Mn adatom on Al(100); r²SCAN+rVV10 (remark: this method missed its lab check on barriers); hopping diffusion barrier in the easiest direction 0.768 eV; barrier for exchange with a surface atom 0.302 eV
a single Cu adatom on Au(100); r²SCAN+rVV10 (remark: this method missed its lab check on barriers); hopping diffusion barrier in the easiest direction 0.896 eV; barrier for exchange with a surface atom 0.318 eV
isolated Ti adatom on Cu(111) under 3% biaxial tensile strain; r²SCAN+rVV10 (remark: not checked against measurements); hopping diffusion barrier in the easiest direction 0.013 eV
lone Cl ad-atom directly on MgO(100), with no layer in between; rev-vdW-DF2 (remark: the same calculation in r2SCAN+rVV10 missed its lab check on barriers); hopping diffusion barrier in the easiest direction 0.202 eV